Cd1 Ga1 Li1 [No. 187] by DFT-r2SCAN -> density 5.62 g/cm³, cohesive energy 2.02 eV/atom, states at Fermi level 0.233 per eV per atom